PET-OMat-S (machine-learned potential) run on Ba2Pt3CuSn4 (P-4m2) finished: minimum optical phonon frequency ω_min at the Γ point (imaginary modes negative) = -35.55 cm⁻¹
PBE0 run on La₃In₃Se₂S₄ (P1, triclinic), with the lattice vectors of Y₃In₃Se₂S₄ finished: calculated min. direct gap = 2.036 eV
DFT (PBEsol) run on Fe₄IrCoGe₂ (P4̄m2, tetragonal) finished: formation energy from the elements = -0.2 eV/atom
DFT (PBEsol) run on CaGeTe₂ (P4/mmm, tetragonal) finished: formation energy from the elements = -0.8 eV/atom
r2SCAN+rVV10 run on GeW₄Se₁₀ (P3̄m1, trigonal) finished: density = 8.335 g/cc, average nearest-neighbor distance ⟨d_NN⟩ = 2.544 angstrom, unit-cell parameter a = 3.410 angstrom, unit-cell parameter c = 31.61 angstrom, mean distance between the germanium site and the 6 closest atoms = 2.496 angstrom
DFT (r2SCAN) run on Ca₃AsBrCl₂ (P4/mmm, tetragonal) finished: m_e* = 0.42 m_e
MN15-L run on Hf₃VSe₈ (R3̄m, rhombohedral) (remark: doubtful) finished: electronic density of states near the Fermi level (within about 0.4 eV) = 0.333 states/eV per atom, maximum site-projected spin moment = 1.790 Bohr magnetons
SevenNet-l3i5 (machine-learned potential) run on Au₃Ag₄ (Immm, orthorhombic), under uniaxial strain of +1.5% in the [100] direction finished: atomic volume = 18 A^3/atom
hybrid DFT (HSE06) run on Rb₂SnBr₂I₂ (I4/mmm, tetragonal) finished: formation energy from the elements = -1.4 eV/atom
MEAM (force field) run on Mn₆Co₇ (R3̄m, rhombohedral), at 4 GPa finished: atomic volume = 11 A^3/atom
DFT (PBEsol) run on LaScO₃ (lanthanum scandate) (P3m1, trigonal), with the lattice vectors of LaYO₃ (remark: without LO-TO splitting) finished: highest optical phonon frequency at Γ = 580 cm⁻¹
DFT (r2SCAN) run on FePt₃Pd₃ (Cm, monoclinic) finished: calculated energy band gap = 0.0 eV
DFT (r2SCAN) run on Ag₂HgGeSe₂Te₂ (P1, triclinic), ordering with P1 symmetry, 50% of pairs unlike (remark: doubtful: it includes the strain energy of another functional's geometry) finished: formation energy from the elements = -0.1 eV/atom
DFT-LDA run on Zr₃TiC₂Sn₂ (P3m1, trigonal) finished: electronic density of states near the Fermi level (within about 0.2 eV) = 0.433 states/eV per atom
PBE0 run on Pb7SnS6Se2 (P2/m) (remark: doubtful: the k-points may have missed a band edge, or a crossing of bands) finished: calculated energy band gap = 1.2 eV
DFT (r2SCAN) run on Eu₂Au₄AgSn₃ (P4̄m2, tetragonal) finished: formation energy from the elements = -0.6 eV/atom
DFT (r2SCAN) run on NbRuCu₄ (F4̄3m, cubic) finished: density = 9.834 g/cc, average nearest-neighbor distance ⟨d_NN⟩ = 2.506 angstrom, unit-cell parameter a = 6.714 angstrom, mean distance between the ruthenium site and the 16 closest atoms = 2.814 angstrom
DFT (r2SCAN) run on Ta₅CuAl₄ (P4/mmm, tetragonal) finished: formation energy from the elements = -0.2 eV/atom
r2SCAN+D3(BJ) run on SnBr₂I₂ (C2/c, monoclinic), at 1 GPa (remark: doubtful) finished: m_e* = 1.76 m_e
SevenNet-0+D3(BJ) (machine-learned potential) run on Sr₂NiSeO₆ (I4/m, tetragonal) (remark: not the ground state) finished: Voigt–Reuss–Hill shear modulus = 53.71 GPa, E_Hill = 142.8 GPa, elastic modulus C11 = 248.2 GPa, elastic modulus C12 = 83.90 GPa, elastic modulus C13 = 97.47 GPa, elastic modulus C33 = 205.2 GPa
hybrid DFT (HSE06) run on In₅As₂P₂Sb (P1, triclinic), ordering with P1 symmetry, 56% of pairs unlike finished: formation energy from the elements = -0.3 eV/atom
DFT (PBEsol) run on Mn₂AuSnS₄ (I4̄2m, tetragonal) finished: formation energy from the elements = -0.3 eV/atom
hybrid DFT (HSE06) run on WMo₅N₃ (P3m1, trigonal) finished: calculated energy band gap = 0.0 eV
DFT (r2SCAN) run on AgCuInTe₃ (Cm, monoclinic) finished: electronic density of states near the Fermi level (within about 0.2 eV) = 0.474 states/eV per atom
DFT-LDA run on CuSn2O3 (P4mm) finished: electronic density of states near the Fermi level (within about 0.4 eV) = 0.324 states/eV per atom
r2SCAN+rVV10 run on Fe₆CSi₂ (P6̄2m, hexagonal), spin-paired calculation (remark: doubtful: it includes the strain energy of another functional's geometry) finished: ΔE relative to the FM-initialized calculation = 557.8 meV per Fe atom
LAK run on Ba₂MgHgAs₄ (I4̄m2, tetragonal) finished: calculated energy band gap = 0.0 eV
DFT (r2SCAN) run on CdPb₄Se₅ (I4/mmm, tetragonal) finished: orientationally averaged effective hole mass (harmonic average) = 0.244 m_e
GW (G0W0 from PBE) run on ordered Cs₀.₅Rb₀.₅H (P4/mmm, tetragonal), (110) in-plane biaxial strain of +2.4% finished: calculated energy band gap = 4.4 eV
DFT (PBEsol) run on AgCu₂Al (P4/mmm, tetragonal) finished: elastic modulus C13 = 133.0 GPa, elastic modulus C33 = 154.6 GPa, elastic modulus C44 = 88.16 GPa, isotropic Poisson ratio (VRH) = 0.361, longitudinal sound velocity v_l (polycrystalline) = 4.908 km s⁻¹, transverse wave speed c_T in a polycrystalline solid = 2.290 km s⁻¹
hybrid DFT (HSE06) run on Ta₂W₄C₃N₃ (P3m1, trigonal) (remark: without LO-TO splitting) finished: highest optical phonon frequency at Γ = 771 cm⁻¹
r2SCAN+D3(BJ) run on C₁₀H₂Br₂O₂S₂ (C2/c, monoclinic) finished: formation energy from the elements = -0.1 eV/atom